Ba-Pt compound Ba₂Pt (P3̄m1) by r²SCAN → G 6 GPa, E 16 GPa
Cr3OsH2 (P-6m2) by GGA-PBE → G 146 GPa, E 373 GPa
Sc2FeSi2 (Immm) by r²SCAN → G 78 GPa, E 190 GPa
NaCl-type thallium iodide by r2SCAN+rVV10 → G 7 GPa, E 18 GPa